DFT results

At the r²SCAN level, Mg3Hf2TiIr3Al3 in Imm2 (-0.75% biaxial strain in the (001) plane) shows an elastic strain energy of 0.964 meV atom⁻¹ and a mean in-plane stress σ_∥ (positive = tensile) of -1.297 GPa.
At the PBEsol level, YSc2InN4 in Pmmm (under biaxial strain of +2.25% in the (010) plane) shows an elastic strain energy of 13.64 meV atom⁻¹ and a mean in-plane stress σ_∥ (positive = tensile) of 7.617 GPa.
According to MACE-MPA-0 (machine-learned potential), NiAs-type MgTe in P6_3/mmc (under biaxial strain of -1.5% in the (11-20) plane) has an elastic strain energy of 3.530 meV atom⁻¹ and a mean in-plane stress σ_∥ (positive = tensile) of -1.436 GPa.
At the rVV10 level, TeSe2 in C2 (under uniaxial strain of +1.6% in the [010] direction, other dimensions fixed) (remark: doubtful: it relaxed to a cell whose proportions differ from the given one's by over 8%) shows an elastic strain energy of 0.872 meV atom⁻¹ and a σ_uniaxial (tensile > 0) of 0.564 GPa.
At the LDA level, Mg2ZnCdSe4 in Cm (+1% biaxial strain in the (010) plane) shows an elastic strain energy of 1.488 meV atom⁻¹ and a mean in-plane stress σ_∥ (positive = tensile) of 0.907 GPa.
At the LDA level, MgZnTe2 in P-4m2 (+1.5% biaxial strain in the (100) plane, other dimensions held) shows an elastic strain energy of 4.012 meV atom⁻¹ and a mean in-plane stress σ_∥ (positive = tensile) of 1.544 GPa.
According to EAM (force field), Cu2Al3 in P-3m1 (uniaxial [11-20] strain of -1%) has an elastic strain energy of 1.097 meV atom⁻¹ and a σ_uniaxial (tensile > 0) of -2.573 GPa.
At the PET-OMat-S (machine-learned potential) level, MgTl2SiTe4 in I-42m (-1.5% uniaxial strain along [100]) shows an elastic strain energy of 0.497 meV atom⁻¹ and a σ_uniaxial (tensile > 0) of -0.333 GPa.
At the PBEsol level, chalcopyrite ZnSiP2 in I-42d (uniaxial [110] strain of -1%) shows an elastic strain energy of 0.841 meV atom⁻¹ and a σ_uniaxial (tensile > 0) of -1.446 GPa.
At the PET-MAD-S 1.6 (machine-learned potential) level, Cs2RbAsF6 in Fm-3m (uniaxial [110] strain of +0.8%) shows an elastic strain energy of 0.105 meV atom⁻¹ and a σ_uniaxial (tensile > 0) of 0.213 GPa.
According to r²SCAN, Ba4N2HBr in R-3m (under biaxial strain of +1.5% in the (0001) plane, other dimensions fixed) has an elastic strain energy of 3.419 meV atom⁻¹ and a mean in-plane stress σ_∥ (positive = tensile) of 1.334 GPa.
According to GFN1-xTB (tight binding), Pb2SeTe in P4/nmm (under biaxial strain of +0.8% in the (001) plane) has an elastic strain energy of 3.230 meV atom⁻¹ and a mean in-plane stress σ_∥ (positive = tensile) of 2.231 GPa.
At the GFN1-xTB (tight binding) level, Si2CGe in I-42d (-2.25% biaxial strain in the (001) plane) shows an elastic strain energy of 9.434 meV atom⁻¹ and a mean in-plane stress σ_∥ (positive = tensile) of -4.255 GPa.
According to r²SCAN, coloradoite (HgTe) (under biaxial strain of +2.4% in the (001) plane) has an elastic strain energy of 4.292 meV atom⁻¹ and a mean in-plane stress σ_∥ (positive = tensile) of 0.814 GPa.
At the r2SCAN+D3(BJ)-ATM level, In4AsPSb2 in I-4 (under uniaxial strain of +2% in the [001] direction, other dimensions fixed) shows an elastic strain energy of 2.879 meV atom⁻¹ and a σ_uniaxial (tensile > 0) of 1.501 GPa.
At the PET-OMAD-S (machine-learned potential) level, AlB2-type MgB2 (uniaxial [11-20] strain of +3%) shows an elastic strain energy of 11.18 meV atom⁻¹ and a σ_uniaxial (tensile > 0) of 12.28 GPa.
At the r2SCAN-L level, TaPd2 in Cmcm (-0.8% biaxial strain in the (001) plane) (remark: doubtful) shows an elastic strain energy of 2.985 meV atom⁻¹ and a mean in-plane stress σ_∥ (positive = tensile) of -3.640 GPa.
According to MS-PBEl, MgZrN2 in I4_1/amd (under biaxial strain of -2% in the (001) plane) has an elastic strain energy of 13.41 meV atom⁻¹ and a mean in-plane stress σ_∥ (positive = tensile) of -9.269 GPa.
At the LAK level, PtS in P4_2/mmc (+0.75% shear, axes [001] and [100]) shows an elastic strain energy of 0.254 meV atom⁻¹ and a shear stress component of 0.239 GPa.
According to SevenNet-l3i5+D3(BJ) (machine-learned potential), Hg2Zn3Se4Te in R3m (under biaxial strain of +1% in the (0001) plane) has an elastic strain energy of 1.414 meV atom⁻¹ and a mean in-plane stress σ_∥ (positive = tensile) of 0.847 GPa.
According to HSE06, SnHgS2 in P3m1 (uniaxial [11-20] strain of +1.5%) has an elastic strain energy of 1.224 meV atom⁻¹ and a σ_uniaxial (tensile > 0) of 1.010 GPa.
At the GFN1-xTB (tight binding) level, Ga4AlP3As2 in R3m (-3% biaxial strain in the (10-10) plane) shows an elastic strain energy of 16.96 meV atom⁻¹ and a mean in-plane stress σ_∥ (positive = tensile) of -4.148 GPa.
According to GFN1-xTB (tight binding), Al2PAs in P-4m2 (uniaxial [001] strain of +1.2%) has an elastic strain energy of 0.588 meV atom⁻¹ and a σ_uniaxial (tensile > 0) of 0.740 GPa.
According to PBEsol+D3(BJ), 3C-AlN (under uniaxial strain of -1.5% in the [111] direction, other dimensions fixed) has an elastic strain energy of 3.461 meV atom⁻¹ and a σ_uniaxial (tensile > 0) of -6.855 GPa.
At the rigid-ion Morse (force field) level, thortveitite (Sc2Si2O7) (under uniaxial strain of +1% in the [001] direction, other dimensions fixed) shows an elastic strain energy of 1.004 meV atom⁻¹ and a σ_uniaxial (tensile > 0) of 2.735 GPa.
At the PBEsol level, NaAgAl2S4 in I-4 (under biaxial strain of -1% in the (001) plane) shows an elastic strain energy of 0.593 meV atom⁻¹ and a mean in-plane stress σ_∥ (positive = tensile) of -0.444 GPa.
At the MACE-MPA-0+D3(BJ) (machine-learned potential) level, Al8P5Sb3 in Pm (under biaxial strain of +0.75% in the (010) plane) shows an elastic strain energy of 1.107 meV atom⁻¹ and a mean in-plane stress σ_∥ (positive = tensile) of 1.026 GPa.
At the PBEsol level, Sn2Ge3S2Se3 in R3m (-1.5% uniaxial strain along [0001]) (remark: doubtful: it relaxed to a cell whose proportions differ from the given one's by over 8%) shows an elastic strain energy of 0.663 meV atom⁻¹ and a σ_uniaxial (tensile > 0) of -0.662 GPa.
At the MACE-MPA-0 (machine-learned potential) level, rock-salt CdS (under biaxial strain of -0.5% in the (110) plane) shows an elastic strain energy of 0.380 meV atom⁻¹ and a mean in-plane stress σ_∥ (positive = tensile) of -0.586 GPa.
According to r2SCAN+D3(BJ), Hf2PtS5Se in P3m1 (+2% uniaxial strain along [1-100]) has an elastic strain energy of 3.985 meV atom⁻¹ and a σ_uniaxial (tensile > 0) of 2.974 GPa.
According to WC, SiGe in P-3m1 (under biaxial strain of -0.75% in the (0001) plane) has an elastic strain energy of 1.558 meV atom⁻¹ and a mean in-plane stress σ_∥ (positive = tensile) of -1.556 GPa.
At the r²SCAN level, γ-P3N5 (uniaxial [100] strain of -2%) shows an elastic strain energy of 11.07 meV atom⁻¹ and a σ_uniaxial (tensile > 0) of -19.00 GPa.